{"compound": "AlScY2N4", "space_group": "I-4, No. 82", "system": "O replacing N, dopant: O, 6.25%", "method": "DFT (PBEsol)", "remark": "doubtful: the moment doesn't fit the electron count, so bands are partly filled on this k-mesh", "net spin moment of the cell [μB]": 0.700, "largest spin moment on one atom [μB]": 0.061}
{"compound": "V3GaIn2C3Ge3", "system": "2D sheet", "method": "MS2", "remark": "doubtful: it includes the strain energy of another functional's geometry", "formation energy [eV/atom]": 0.34}
{"compound": "HfCa6Se5S3", "space_group": "Fmm2, No. 42", "method": "GW (G₀W₀@r²SCAN)", "calculated band gap [eV]": 3.69}
{"compound": "Cu6CaO8", "space_group": "Fm-3m, No. 225", "system": "Cl replacing O, substitution level 1/32", "method": "WC", "density of states within about 0.4 eV of the Fermi level [states/eV per atom]": 0.493}